DFT results

* Bi2Se2IBr [Pm], +0.8% strain applied along the [001] axis: HSE06+D3 (remark: without LO-TO splitting) ω_max(Γ) 183 cm^-1
* RbNaMg2As2 [P4mm]: DFT (r2SCAN) V/N 27.0 Å³/atom
* CaTa2O6 [C2/m]: hybrid DFT (HSE06) theoretical band gap 5.73 eV [experiment: CaTa2O6 (phase not stated): band gap 4.0 eV]
* actinium(III) oxide [P-3m1], under 12 GPa: DD-r²SCANH theoretical band gap 6.03 eV
* CaSnCl4 [C2/m]: DFT (r2SCAN) theoretical E_g^dir 3.397 eV
* InNi2Si2 [I4/mmm]: SCAN (remark: doubtful: it includes the strain energy of another functional's geometry) formation energy from the elements -0.14 eV atom⁻¹
* ScMoSnN [P-3m1]: hybrid DFT (HSE06) softest optical mode frequency at q = 0 (negative if unstable) 70.69 cm^-1
* BaZrP2O8 [P-3m1]: SevenNet-0 (machine-learned potential) (remark: without LO-TO splitting) ω_max(Γ) 1142 cm^-1
* ordered Hf1.5Zr0.5Sn [P-4m2]: SCAN+rVV10 V/N 21.7 Å³/atom
* W10AgAu [C2/m]: DFT (r2SCAN) (remark: without LO-TO splitting) ω_max(Γ) 219 cm^-1
* Si5C [I-4m2], under 5 GPa: MEAM (force field) V/N 16.1 Å³/atom
* RbRhS2 [P-3m1]: hybrid DFT (HSE06) theoretical band gap 2.27 eV